m-hafnium oxide, Cu_i–Mg_Hf pair, defect charge of -1
functional: r²SCAN
net Bader charge of one oxygen atom located 3.1 Å from the center of the defect, for the higher-valued of 2 kinds of site there: -1.31 e
q_Bader(Hf) for one atom 3.1 Å from the defect center: 2.63 e
q_Bader(Hf) for one atom 3.3 Å from the defect center: 2.64 e
q_Bader(Hf) for one atom 3.5 Å from the defect center: 2.63 e
q_Bader(O) for one atom 3.7 Å from the defect center: -1.37 e
q_Bader(Hf) for one atom 3.8 Å from the defect center: 2.61 e

β-gallium oxide (C2/m, monoclinic), Cl_O–Ca_Ga pair, charge 0, Ga position with CN 6 and d(Ga–O) = 1.94–2.07 Å, plus O position with CN 3 and d(O–Ga) = 1.84–1.94 Å
functional: r²SCAN
avg. Bader charge (2 O sites, 2.4 Å from defect center): -1.32 e
avg. Bader charge (2 O sites, 2.6 Å from defect center): -1.33 e
q_Bader(Ga) for one atom 2.6 Å from the defect center: 1.96 e
q_Bader(Ga) for one atom 2.9 Å from the defect center: 1.86 e
q_Bader(O) for one atom 3.1 Å from the defect center: -1.28 e
avg. Bader charge (2 O sites, 3.2 Å from defect center): -1.30 e

α-alumina (R-3c, rhombohedral), F_O–Ca_Al pair, defect charge of 0
functional: r²SCAN
q_Bader(O) for one atom 3.0 Å from the defect center: -1.67 e
avg. Bader charge (2 O sites, 3.2 Å from defect center): -1.65 e
q_Bader(O) for one atom 3.3 Å from the defect center: -1.67 e
q_Bader(O) for one atom 3.4 Å from the defect center: -1.67 e

baddeleyite (zirconia), Te_O, charge state +2, at the O site coordinated by 3 Zr at 2.05–2.16 Å
functional: r²SCAN
avg. Bader charge (2 O sites, 2.9 Å from defect center): -1.35 e
q_Bader(Zr) for one atom 3.3 Å from the defect center: 2.57 e
avg. Bader charge (2 O sites, 3.4 Å from defect center): -1.33 e
q_Bader(O) for one atom 3.5 Å from the defect center: -1.30 e
q_Bader(O) for one atom 3.6 Å from the defect center: -1.35 e
q_Bader(O) for one atom 4.3 Å from the defect center: -1.33 e

low-cristobalite SiO2 (101) facet terminated by single silanols at 4.9/nm², O atom (bonded to C and Zr; one of 4 alike) of intact adsorbed Zr(OiPr)4, 0.61 nm⁻² coverage
functional: r2SCAN on r2SCAN+rVV10 geometries
remark: at best metastable, as a reacted form is lower
Q_Bader of O (ground state): -1.23 e
QTAIM charge of O in the presence of the core hole, including the hole's charge: -0.72 e
number of electrons gained by the adsorbate on core-hole formation from Bader analysis, which overestimates the charge transfer: 0.07
initial-state ΔBE(O 1s) range across like atoms (max − min): 0.31 eV

cubic Y2O3 (Ia-3), Al on Y's site next to F on O's site, charge +1, on the Y site with 6 O at 2.25 to 2.33 Å
functional: r²SCAN
q_Bader(O) for one atom 3.6 Å from the defect center: -1.47 e
q_Bader(O) for one atom 4.1 Å from the defect center: -1.45 e
q_Bader(Y) for one atom 4.1 Å from the defect center: 2.20 e
avg. Bader charge (2 O sites, 4.3 Å from defect center): -1.46 e
q_Bader(Y) for one atom 4.3 Å from the defect center: 2.20 e
q_Bader(Y) for one atom 4.7 Å from the defect center: 2.20 e